Pb4S2Se3Sn2Te [No. 38]
functional: LAK
remark: doubtful: it includes the strain energy of another functional's geometry
energy of mixing from Pb2SnSSe2 and Pb2SnSTe2 in the I4/mmm structure: -5.777 meV/atom